First-principles data

Within ωB97M-V//ωB97X-D3(BJ), the gas-phase release of a singly charged fluorine cation from VF3⁺ to form VF2 (remark: not checked against measurements) is found to have a 0 K dissociation energy of 12.35 eV.
Within ωB97M-V//ωB97X-D3(BJ), the gas-phase dissociation Ge(OH)(dmap)⁺ → Ge(OH) + dmap⁺ (rearranged) (dmap: 1-dimethylamino-2-propoxo) (remark: not checked against measurements) is found to have a 0 K dissociation energy of 1.60 eV.
Within ωB97M-V//ωB97X-D3(BJ), the Mo + O⁻ dissociation channel of gas-phase MoO⁻ (remark: not checked against measurements; a ground state's spin is unsure) is found to have a 0 K dissociation energy of 4.88 eV.
the gas-phase dissociation Br2⁺ → Br⁺ + Br (parent molecule: bromine) was studied in ωB97M-V//ωB97X-D3(BJ) (remark: not checked against measurements), where its 0 K dissociation energy equals 3.14 eV.